Calculated properties

SrPd3Al2 (space group P6/mmm) by r²SCAN => elastic shear modulus 53 GPa, modulus of elasticity in tension 137 GPa
MnCd12As23 (space group #1) by r²SCAN+rVV10 => elastic shear modulus 18 GPa, modulus of elasticity in tension 47 GPa